Simulation summary

With DFT-r2SCAN, we obtain for CaAl2GaSi in I4mm a volume of 19.3 Å³ per atom.
With PET-OMat-S (machine-learned potential), we obtain for orthorhombic niobium molybdenum silicide (Nb$_{2}$Mo$_{3}$Si) in No. 65 a volume of 16.1 Å³ per atom.
Calculations on BaHgIn3 in I-4m2 with DFT-PBEsol yield a volume of 28.6 Å³ per atom.
Calculations on cubic Nb$_{3}$Ru intermetallic in No. 225 (at p = 15 GPa) with DFT-PBEsol yield a volume of 15.3 Å³ per atom.
With DFT (LDA), we obtain for hexagonal WSSe in No. 187 a volume of 18.4 Å³ per atom.
Calculations on hexagonal hafnium ruthenium aluminum carbide (Hf$_{4}$RuAlC$_{2}$) in No. 187 with DFT-HSE06 yield a volume of 15.9 Å³ per atom.
Calculations on hexagonal yttrium nickel phosphide (YNi$_{6}$P$_{4}$) in No. 187 with rVV10 yield a volume of 12.8 Å³ per atom.
With rVV10, we obtain for trigonal InSiS$_{3}$ in No. 162 (biaxially strained by +1% in the (0001) plane) a volume of 22.8 Å³ per atom.
Calculations on tetragonal HgBaAsH in No. 129 with DFT-r2SCAN yield a volume of 23.1 Å³ per atom.
Calculations on trigonal Hf$_{2}$TiPt$_{9}$ intermetallic in No. 164 (biaxially strained by -2.25% in the (0001) plane) with DFT-PBEsol yield a volume of 15.1 Å³ per atom.
With DFT-PBEsol, we obtain for tetragonal CuAuSn intermetallic in No. 139 ([110] axis strained uniaxially by +3%) a volume of 17.9 Å³ per atom.
With GFN1-xTB (tight binding), we obtain for rhombohedral AlGa$_{4}$PAs$_{4}$ in No. 160 (biaxially strained by -1.5% in the (0001) plane) a volume of 22.8 Å³ per atom.
Calculations on Mg3ZnO4 in Pm-3m (at 5 GPa) with DFT-PBEsol yield a volume of 9.2 Å³ per atom.
Calculations on Pt2Ge in P63/mmc with WC yield a volume of 15.4 Å³ per atom.
Calculations on tetragonal Sc$_{3}$Cu$_{3}$SiSe$_{8}$ in No. 81 with r2SCAN+SOC yield a volume of 24.6 Å³ per atom.
With PET-OMat-S (machine-learned potential), we obtain for LaAuCu4 in F-43m a volume of 16.1 Å³ per atom.